Compound; Case; Theory; Remark; Result
SiGe (F-43m) with O replacing 3.12% of the Si atoms (7.3×10²⁰ cm⁻³); ordered alloy, periodic array of neutral dopants, at the undoped r2SCAN lattice, site symmetry 3m, no spin-orbit coupling; LAK on r2SCAN geometries; "not checked against measurements; another form is close in energy, and other methods may prefer it"; "computed mean energy of the lowest impurity band in the gap (above the valence band edge) 0.10 eV; computed bottom of the lowest impurity band in the gap (above the valence band edge) -0.17 eV; computed top of the lowest impurity band in the gap (above the valence band edge) 0.21 eV; filling of the lowest impurity band in the gap 100 %; share on O of the lowest impurity band in the gap 9 %; share on O's neighbors of the lowest impurity band in the gap 40 %"
orthorhombic MgZnO2 (Pmc2₁) doped with Sn at 3.12% of the Mg sites, i.e. 6.6×10²⁰ Sn per cm³; ordered alloy, periodic array of neutral dopants, at the undoped r2SCAN lattice, no spin-orbit coupling; TASK on r2SCAN geometries; not checked against measurements; "computed mean energy of the lowest impurity band in the gap (above the valence band edge) 0.14 eV; computed bottom of the lowest impurity band in the gap (above the valence band edge) 0.11 eV; computed top of the lowest impurity band in the gap (above the valence band edge) 0.18 eV; filling of the lowest impurity band in the gap 100 %; share on Sn of the lowest impurity band in the gap 0.0 %; share on Sn's neighbors of the lowest impurity band in the gap 19 %"
4H-SiC (P63mc) with Te on 1.56% of the C sites (7.6×10²⁰ cm⁻³); periodic array of neutral dopants, site beside 4 Si (hexagonal), at the undoped r2SCAN lattice, site symmetry m, no spin-orbit coupling; LAK on r2SCAN geometries; "not checked against measurements; another form is close in energy, and other methods may prefer it; the valence band edge is ill-defined"; "computed mean energy of the lowest impurity band in the gap (above the valence band edge) 0.10 eV; computed bottom of the lowest impurity band in the gap (above the valence band edge) -0.23 eV; computed top of the lowest impurity band in the gap (above the valence band edge) 0.32 eV; filling of the lowest impurity band in the gap 100 %; share on Te of the lowest impurity band in the gap 23 %; share on Te's neighbors of the lowest impurity band in the gap 6 %"
heavily I-doped In2O3 (Ia-3) with 2.08% substitution on the O sublattice (9.5×10²⁰ cm⁻³); periodic array of neutral dopants, at the undoped r2SCAN lattice, no spin-orbit coupling; r2SCAN; not checked against measurements; "computed mean energy of the lowest impurity band in the gap (above the valence band edge) 0.14 eV; computed bottom of the lowest impurity band in the gap (above the valence band edge) 0.10 eV; computed top of the lowest impurity band in the gap (above the valence band edge) 0.18 eV; filling of the lowest impurity band in the gap 100 %; share on I of the lowest impurity band in the gap 20 %; share on I's neighbors of the lowest impurity band in the gap 4 %"